Computed values

crystal; symmetry; system; functional; remark; result
tetragonal iridium dioxide; P42/mnm; rutile-type structure, in tension along [100], other stresses relaxed; DFT-r2SCAN; run without spin, though a magnetic state lies lower at the highest stress; "volumetric strain at a tensile strain of 30% 2.9 %; volumetric strain at a tensile strain of 32.5% 3.5 %; volumetric strain at a tensile strain of 35% 4.0 %; volumetric strain at a tensile strain of 37.5% 4.7 %"
clean C54-TiSi2(001); -; tetrakis(dimethylamido)hafnium adsorbed, 1.57 nm² supercell; r²SCAN+rVV10; "not checked against measurements; the slab has a lower form"; molecular adsorption energy (negative if bound) -3.48 eV
reorganized amorphous InGaZnO4 surface with OH termination after HCl adsorption to a coverage of 1.7 nm⁻²; -; 1.16 nm² surface cell; r²SCAN+rVV10; "a rebuilt layer, which a real surface needn't reach; from a provisional projection; one patch of a glass that a learned potential made"; "average Ga-O back-bond ICOHP before surface modification (bonds that stay intact, surface Ga that receives 1 added Cl) -6.35 eV; mean ICOHP of the intact Ga–O back bonds after modification, for surface Ga bonded to 1 added Cl -5.86 eV"
alpha-aluminium oxide; R-3c; pair made of a C dopant on an Al site and interstitial O, ground-state configuration in each charge state; DFT-HSE06; not checked against measurements; "relaxation volume (charge state -3, electron reservoir at the VBM) 23.1 Å3; relaxation volume for q = -3, E_F at the CBM -1.6 Å3; gradient of formation energy against tensile biaxial strain, (001) plane, charge -3, p-type limit (E_F at VBM) -766 meV/%; lowest slope of formation energy vs. tensile strain among defect orientations, uniaxial stress along [100], charge -3, Fermi level at the valence band maximum -320 meV/%; formation energy change per unit tensile strain under [100] uniaxial stress, highest value over orientations, q = -3, E_F at the valence band maximum -194 meV/%"
cubic aluminium; Fm-3m; Cu_Al + N_i defect complex, 108 atoms in the defect-free supercell; DFT-r2SCAN; -; Cu–N separation in the most stable configuration found 3.38 Å
Ru(CH3C(CH2)C(CH2)CH2) adsorbed on Ru/Si-terminated CsCl-type RuSi(110); -; -; rev-vdW-DF2; -; "d_min(Ru–Si), adsorbate Ru to surface Si 2.35 Å; shortest bond from adsorbate Ru to surface Ru 2.48 Å; d_min(C–Ru), adsorbate C to surface Ru 2.30 Å; d_max(Ru-C) within the adsorbate 2.23 Å; r_max(C–C), adsorbate-internal bonds 1.50 Å"
gas-phase negative ion formation via e⁻ + CHBr → CH + Br⁻; -; -; B2GP-PLYP-D3(BJ)//ωB97X-D3(BJ); "not checked against measurements; a ground state's spin is unsure"; reaction threshold energy from thermochemistry at 0 K 0.01 eV
bare (0001)-oriented ruthenium surface; -; "C atom (in CH3AlCl; bonded to 3 H and Al) of reacted AlMeCl2 (split into CH3AlCl (on Ru) and Cl (on Ru)), θ = 0.99 nm⁻²"; PBEsol ΔSCF on r²SCAN+rVV10 geometries; "its lab check passed, but had no case like this; other products may be lower"; carbon 1s electron binding energy below the Fermi level after calibration against a single experimental peak 283.04 eV
bare GaN(10-10) surface; -; ordered monolayer of the thiol C18H38S (R-SH → RS* + H*, R = octadecyl, H* on a surface anion), coverage 2.43 molecules nm⁻², 2 per surface cell; rev-vdW-DF2; "this kind of calculation missed its lab check; such changes were mostly too negative"; coating-induced vacuum level shift without band bending -0.79 eV
SiF4* → SiF3* + F* on Mo(321); -; -; harmonic transition-state theory on optB88-vdW//rev-vdW-DF2; "the same calculation in rev-vdW-DF2 missed its lab check on barriers; the saddle is mainly another motion than the bond's breaking"; "lg(k_fwd/s⁻¹) at 200 °C 10.5; lg(k_fwd/s⁻¹) at 300 °C 10.8; lg(k_fwd/s⁻¹) at 400 °C 11.0; log10 of the site-normalized backward rate constant in s⁻¹ at unit coverages, 300 °C -3.5; base-10 logarithm of the reactive sticking coefficient at 300 °C -1.2"
gas-phase ion-pair formation e⁻ + B(allyl)Cl2 → BCl2⁻ + allyl⁺ + e⁻; -; -; r²SCAN-D4//ωB97X-D3(BJ); not checked against measurements; reaction threshold energy from thermochemistry at 0 K 10.58 eV
gas-phase reaction Si(OiPr)4 → Si(OiPr)3 + OiPr; -; -; a collision-limit estimate on PBE0-D3(BJ); not checked against measurements; "log10 of an upper bound on the high-pressure rate constant in s⁻¹ at 200 °C -34.2; log10 of an upper bound on the high-pressure rate constant in s⁻¹ at 300 °C -24.5; log10 of an upper bound on the high-pressure rate constant in s⁻¹ at 400 °C -17.6"